Computed values

crystal & case & theory & remark & result \\
\hline
polar orthorhombic (Pca21) Hf0.5Zr0.5O2 with Sr on 3.12% of the cation sites and compensating vacancies on 1.56% of the O sites & (111) film at -3% biaxial strain, one quasi-random Zr16Hf15SrO63 cell, uniform polarization reversal through the tetragonal structure & r²SCAN+rVV10 & the tetragonal structure is distorted & volume per cation site (TS) 32.99 Å³; calculated electronic band gap (at the transition state) 4.08 eV \\
Cd-substituted wurtzite ZnO (25% cation-site substitution) & (0001)-oriented film at 0% epitaxial strain, biaxial, one Zn$_{36}$Cd$_{12}$O$_{48}$ special quasirandom structure, uniform switching through the hexagonal layered (h-BN-type) phase & r²SCAN+rVV10 & - & volume per cation site (TS) 22.87 Å³; c/a at the transition state 1.444; calculated electronic band gap (at the transition state) 1.14 eV \\
Mg,Nb-codoped polar orthorhombic HfO$_2$ (Pca2₁) with 6.25% Mg and 12.5% Nb on the cation sites & all stresses relaxed to zero, one SQS model Hf$_{26}$Nb$_4$Mg$_2$O$_{64}$, homogeneous (not domain-wall) switching with polar and spacer layers swapped & r²SCAN+rVV10 & - & volume per cation site (TS) 34.75 Å³; calculated electronic band gap (at the transition state) 3.75 eV \\
polar orthorhombic (Pca21) ZrO2 with uncompensated vacancies on 3.12% of the O sites & (001) film at -2% biaxial strain, Zr32O62 cell, lowest unconstrained path found for polarization reversal in 32 formula units & r²SCAN+rVV10 & - & volume per cation site (TS) 32.92 Å³; calculated electronic band gap (at the transition state) 1.76 eV \\
lithium and hafnium co-doped GaN, rocksalt phase, at 2.08% and 4.17% of the cation sites, respectively & cell and ions relaxed to zero stress, single Ga$_{45}$Hf$_2$LiN$_{48}$ SQS cell & r²SCAN+rVV10 & - & volume per cation 18.94 Å³ \\
layered hexagonal AlN co-doped with 4.17 cat% Sr and 4.17 cat% Ge, held flat & cell and ions relaxed to zero stress, single Al$_{44}$Sr$_2$Ge$_2$N$_{48}$ SQS cell & r²SCAN+rVV10 & - & volume per cation 20.24 Å³; lattice parameter ratio c/a 1.270 \\
wurtzite-structure AlN containing 8.33 at.% calcium and 8.33 at.% zirconium relative to total cations & (0001) film, -3% biaxial strain, one Al$_{40}$Ca$_4$Zr$_4$N$_{48}$ SQS, lowest-barrier unconstrained switching path found, 48 f.u. & r²SCAN+rVV10 & - & volume per cation site (TS) 21.82 Å³; c/a at the transition state 1.674; calculated electronic band gap (at the transition state) 2.31 eV \\
h-BN-like AlN with 6.25% Si and 2.08% compensating vacancies on the cation sublattice, constrained to be planar & wz (0001) in-plane lattice, ε$_∥$ = 0%, 1 SQS, Al$_{44}$Si$_3$N$_{48}$ & r²SCAN+rVV10 & - & volume per cation 18.34 Å³; lattice parameter ratio c/a 1.429; average in-plane normal stress, (σ$_1$ + σ$_2$)/2, tension positive -31.3 GPa \\